Computed values

Calculations on Cl₄Cu₇S₃ (P3m1, trigonal) with DFT-r2SCAN yield an energy width ΔE of the transparent range above the lowest plasmon resonance of 0.53 eV, a width of the photon-energy range with indefinite permittivity of 0.00 eV, a chroma C* of 4, a L* value of 29, an a* value of 3 and a b* of -3.

With DFT-r2SCAN, we obtain for HfBeGa₂ intermetallic (P4/mmm, tetragonal) a spin polarization of the current (negative for minority spin) of 0.00 %, a minimum plasma energy ħω_p over all directions of 6.36 eV, a largest principal value of the plasma frequency tensor of 6.39 eV, a product of bulk resistivity and electron mean free path of 13.7 10⁻¹⁶ Ω m², a ρλ figure of merit along the optimum axis of 13.6 10⁻¹⁶ Ω m² and a resistivity–mean free path product along the least favorable axis of 14.0 10⁻¹⁶ Ω m².

Calculations on F₁₁H₄O₁₅Tm₁₅ (P3m1, trigonal) with DFT-r2SCAN yield a pressure coefficient of the highest zone-center phonon frequency of 15.73 cm⁻¹ per GPa, a mode Grüneisen parameter γ_i for the highest zone-centre optical mode of 1.91, a pressure shift rate dν/dP of the highest-wavenumber Raman band of 15.73 cm⁻¹ per GPa, a minimum Grüneisen parameter of zone-center modes above 50 cm⁻¹ of 0.63, a bulk modulus under hydrostatic pressure of 151 GPa and a frequency of the highest optical mode at q = 0 neglecting LO–TO splitting of 1243 cm⁻¹.

Calculations on As₂BrGa₂H (R3m, rhombohedral) with an independent-particle absorption spectrum (r²SCAN+rVV10, shifted to HSE06's gap) yield a calculated optical absorption edge minus bandgap of 0.04 eV, a birefringence Δn at 589 nm of 0.537 and a real refractive index (589 nm) of 2.99.

Calculations on tantalum niobium nitride (TaNbN₂) (P-6m2, hexagonal) with DFT-PBEsol yield an electrical resistivity of a square nanowire 8 nm wide at 300 K (with SOC) of 58.2 uOhm cm.

With r²SCAN+rVV10, we obtain for Li3Hf3Ta2Co5Ge5 (C2) a magnetization M of 0.00 μB per atom.

With linear response in r²SCAN, we obtain for niobium oxide (NbO) (Pm-3m, cubic) an electron-phonon coupling strength of 0.52.

With DFT-r2SCAN, we obtain for Br₃OTa (C2/m, monoclinic) a modulus of rigidity (G) of 11 GPa and an elastic modulus of 27 GPa.

Calculations on indium nitride (InN) (temperature: 300) with Boltzmann equation in PET-MAD, on a structure that the potential relaxed and DFT didn't yield a mean relative phonon linewidth at 300 K (BTE, machine-learning potential) of 0.25 %, a coherence fraction κ_C/κ_L at 300 K (MLIP, BTE) of 0.07 %, a MLIP-BTE ratio of four-phonon to total scattering for heat-conducting modes at T = 300 K of 10.2 % and a phonon mean-free-path at a normalised accumulated thermal conductivity of 0.5 at 300 K (Peierls–Boltzmann equation, ML interatomic potential) of 256.1 nm.

Calculations on hafnium molybdenum nitride (Hf₅Mo₉N₅) (P4/mmm, tetragonal) with DFT-r2SCAN yield a mass per unit volume of 11.75 g/cm3, an energy relative to competing phases of 6 meV per atom, a cohesive energy per atom of 6.63 eV/atom and a DOS at E_F of 0.38 per eV per atom.

With r²SCAN+rVV10, we obtain for Ga₈In₄Li₆S₅Se₁₂Zn₂ (P-3m1, trigonal) a mass per unit volume of 4.51 g/cm3, an energy relative to competing phases of 40 meV per atom and a cohesive energy per atom of 3.45 eV/atom.

Calculations on MgAl2Te4 (Pmm2) with r²SCAN+rVV10 yield a bulk modulus of 32 GPa.

With DFT-r2SCAN, we obtain for CaAuSn intermetallic (F-43m, cubic) a minimum principal-axis plasma energy ħω_p,min of 4.54 eV, a middle principal plasma frequency normalised by the highest of 1, a solar absorptivity of a planar surface of 50 %, a luminous transmittance in daylight (10 nm film) of 34 %, a localized surface plasmon resonance quality factor −ε_1/ε_2 at 633 nm of 0.00 and a spectral reflectance at 633 nm of 34 %.

With r²SCAN+rVV10, we obtain for potassium cadmium zinc phosphide (K₂CdZnP₂) (Pmm2, orthorhombic) a modulus of rigidity (G) of 25 GPa and an elastic modulus of 62 GPa.

With DFT-r2SCAN, we obtain for CrB-type GeY (Cmcm, orthorhombic) a magnetization M of 0.00 μB per atom.

Calculations on potassium aluminum tin phosphide (KAl₃SnP₄) (P3m1, trigonal) with r²SCAN+rVV10 yield a ΔH_f of -0.60 eV/atom.